When the (100) surface of CaNi2SiAs in I4mm (4.0 Å film) is calculated with PBEsol+DMFT, the largest paramagnetic-state d-shell local moment at long times is 0.097 Bohr magnetons, the largest instantaneous d-shell moment m_inst is 0.959 Bohr magnetons and the quasiparticle mass enhancement is 1.200. When the (11-20) surface of NaTl2CrCl6 in P-3m1 (13.8 Å film) is calculated with DFT-HSE06, the E_vac − E_CBM is 3.9 eV. When the BaGaGeH (11-20) surface in P3m1, #156 (t_film = 4.3 Å) is calculated with HISS+SOC, the E_vac − E_CBM is 2.7 eV. When Ti substituting for Sc in ScTe2 in C2/m (1 in 10) is calculated with HSEsol, the density of states within about 0.4 eV of the Fermi energy is 0.213 states/eV per atom. We ran DFT (LDA) on the (110) surface of MnNiSn in F-43m (4.1 Å film) and found that its density of states within about 0.2 eV of the Fermi energy is 0.878 states/eV per atom and its max. atomic spin moment ms is 4.224 Bohr magnetons. We ran DFT-r2SCAN on Mo2Cr3C2 in C2/m and found that its E_f is 0.0 eV atom⁻¹. When CdIn4MgO8 in C2/m, #12 is calculated with MS2, the computed widest DOS gap near the Fermi level EF is 0.596 eV and the computed gap between the highest occupied and lowest unoccupied levels is 0.596 eV. When Mg2O3Sr in Immm, #71 is calculated with r2SCAN+D3(BJ)-ATM, the E_f is -3.0 eV atom⁻¹.